Calculated properties

We ran DFT-PBE on LiZrSi (Pnma) and found that its energy of formation is -0.5 eV per atom.

When Li2SiF6 (P321) is calculated with DFT-r2SCAN, the density is 2.99 g/cm³, the energy above competing phases is -78 meV/atom and the cohesive energy is 4.84 eV/atom. Experimentally, Li2SiF6 (P321) has a density of 2.8 g/cm³ (hexagonal).

When Hf4In3 (P6/mmm) is calculated with the learned potential PET-MAD, at its own relaxed structure and not DFT's, the volume, as a learned potential alone relaxes it is 21.17 Å³ per atom, the formation energy, as a learned potential alone relaxes it is -0.207 eV per atom and the energy above rivals, as a learned potential alone relaxes it is 31 meV per atom.

When half-Heusler CrNiAs is calculated with DFT-r2SCAN, the computed band gap is 0.0 eV.